Computed values

compound; system; method; remark; log10 of the desorption rate constant in s⁻¹ (200 °C); log10 of the desorption rate constant in s⁻¹ (300 °C); log10 of the desorption rate constant in s⁻¹ (400 °C)
CpH adsorbed on Mo(110); -; detailed balance with unit sticking on rev-vdW-DF2; this method missed its lab check on binding energies; -8.9; -4.2; -0.9
Ti(N(CH3)2)3Cp adsorbed on Si-terminated C49-TiSi2(021) (axes a < c < b); -; detailed balance with unit sticking on optB88-vdW//rev-vdW-DF2; the same calculation in rev-vdW-DF2 missed its lab check on binding energies; 7.4; 9.7; 11.2
CH3NHCHCH2 adsorbed on the Co (0001) facet; -; detailed balance with unit sticking on r2SCAN+rVV10//rev-vdW-DF2; the same calculation in rev-vdW-DF2 missed its lab check on binding energies; 1.3; 4.3; 6.4
BH2N(C(CH3)(NCH3))(CH3) on Ir(111); -; detailed balance with unit sticking on rev-vdW-DF2; "this method missed its lab check on binding energies; a bond is so stretched that an adsorbate may be little more than its pieces; some starts fell apart, so it may be short-lived"; -10.0; -4.6; -0.9
adsorbed Al(iPr-MeAMD)(C2H5)2 on CoAl(110) with both Al and Co in the top layer; iPr-amd: N,N'-diisopropylacetamidinate; detailed balance with unit sticking on optB88-vdW//rev-vdW-DF2; "the same calculation in rev-vdW-DF2 missed its lab check on binding energies; some starts fell apart, so it may be short-lived"; 5.8; 8.5; 10.4
O2 adspecies on the Al termination of RuAl(100); -; detailed balance with unit sticking on rev-vdW-DF2; this method missed its lab check on binding energies; -19.9; -13.7; -9.3
SiH3F on the Co/Si-terminated (100) surface of CoSi; -; detailed balance with unit sticking on r2SCAN+rVV10//rev-vdW-DF2; "the same calculation in rev-vdW-DF2 missed its lab check on binding energies; some starts fell apart, so it may be short-lived; the slab's lower magnetic state isn't used"; 1.8; 4.2; 5.9
SiHF3 on the Ni/Si-terminated (111) surface of NiSi; -; detailed balance with unit sticking on optB88-vdW//rev-vdW-DF2; the same calculation in rev-vdW-DF2 missed its lab check on binding energies; 12.3; 12.7; 12.9
CH3OH* on the Si-terminated RhSi(011) surface (MnP structure type, axes b < a < c); -; detailed balance with unit sticking on optB88-vdW//rev-vdW-DF2; the same calculation in rev-vdW-DF2 missed its lab check on binding energies; 7.3; 8.8; 9.8
cyclo[CH(SiI3)CHCHCHCH] adsorbed on Si-terminated PtSi(011) (axes b < a < c); -; detailed balance with unit sticking on r2SCAN+rVV10//rev-vdW-DF2; the same calculation in rev-vdW-DF2 missed its lab check on binding energies; -8.3; -3.4; 0.0
SiHCl3 adsorbed on Co/Si-terminated CoSi2(110); -; detailed balance with unit sticking on r2SCAN+rVV10//rev-vdW-DF2; "the same calculation in rev-vdW-DF2 missed its lab check on binding energies; some starts fell apart, so it may be short-lived"; 11.6; 12.3; 12.7
NO adsorbed on the W (110) facet; -; detailed balance with unit sticking on RPBE//rev-vdW-DF2; "the same calculation in rev-vdW-DF2 missed its lab check on binding energies; some starts fell apart, so it may be short-lived"; -14.5; -9.1; -5.2
C2H6 adspecies on the Si termination of NiSi2(111); -; detailed balance with unit sticking on r2SCAN+rVV10//rev-vdW-DF2; the same calculation in rev-vdW-DF2 missed its lab check on binding energies; 12.0; 12.2; 12.4
SiCl2F2 adsorbed on Si-terminated Mo3Si(110); -; detailed balance with unit sticking on optB88-vdW//rev-vdW-DF2; the same calculation in rev-vdW-DF2 missed its lab check on binding energies; 11.9; 12.6; 13.0
Rh(CH2CHCH2)(CO)2 adsorbed on Rh(211); -; detailed balance with unit sticking on optB88-vdW//rev-vdW-DF2; the same calculation in rev-vdW-DF2 missed its lab check on binding energies; -25.9; -18.2; -12.8
adsorbed cyclo[CH2CH2CH2CH2CH2CH2CHCH] on the Si-terminated IrSi(011) surface (axes b < a < c); -; detailed balance with unit sticking on rev-vdW-DF2; this method missed its lab check on binding energies; 3.8; 6.3; 8.1
SiHCl3 on CsCl-type RuSi(110) terminated by both Ru and Si; -; detailed balance with unit sticking on r2SCAN+rVV10//rev-vdW-DF2; "the same calculation in rev-vdW-DF2 missed its lab check on binding energies; some starts fell apart, so it may be short-lived"; 11.0; 11.8; 12.3
Hdmpd adsorbed on Ru(10-11); Hdmpd: 2,4-dimethyl-1,3-pentadiene; detailed balance with unit sticking on rev-vdW-DF2; this method missed its lab check on binding energies; -10.3; -5.1; -1.5
CH3CH2CH2CH3 on tetragonal WSi2(112) with Si termination; -; detailed balance with unit sticking on r2SCAN+rVV10//rev-vdW-DF2; the same calculation in rev-vdW-DF2 missed its lab check on binding energies; 11.6; 12.1; 12.5
Al(CH3O)(CH3)2 adspecies on the Al termination of Al3Ta(110); -; detailed balance with unit sticking on optB88-vdW//rev-vdW-DF2; the same calculation in rev-vdW-DF2 missed its lab check on binding energies; -1.6; 1.9; 4.4
MoOCl2 adsorbed on Si-terminated Mo5Si3(110); -; detailed balance with unit sticking on optB88-vdW//rev-vdW-DF2; the same calculation in rev-vdW-DF2 missed its lab check on binding energies; -21.1; -14.0; -9.1
Al(N(CH3)2)2Cl adsorbed on Al/Sc-terminated Al3Sc(111); -; detailed balance with unit sticking on r2SCAN+rVV10//rev-vdW-DF2; the same calculation in rev-vdW-DF2 missed its lab check on binding energies; -3.7; 0.3; 3.1
EtCpH adsorbed on Al/Ni-terminated NiAl(110); EtCpH: 1-ethylcyclopentadiene; detailed balance with unit sticking on r2SCAN+rVV10//rev-vdW-DF2; the same calculation in rev-vdW-DF2 missed its lab check on binding energies; 8.5; 10.1; 11.1
Ni-terminated δ-Ni2Si(100) (axes b < a < c) with adsorbed cyclo[C(CH2CH3)(SiI3)CHCHCHCH]; -; detailed balance with unit sticking on r2SCAN+rVV10//rev-vdW-DF2; the same calculation in rev-vdW-DF2 missed its lab check on binding energies; -4.2; 0.0; 2.9